Computed values

CuAl2 (I4/mcm), F-O pair (interstitial F and interstitial O), θ phase structure, 96-site supercell | r2SCAN meta-GGA | F–O distance in the lowest-energy configuration found 2.94 Å